Calculated properties

- Co4CdInGe4 (space group No. 12): PET-OMat-S (machine-learned potential) (remark: doubtful: the cell and its end members may not have kept one structure) alloy formation enthalpy from the P-3m1 parent compounds Co2CdGe2 and Co2InGe2 -2.269 meV/atom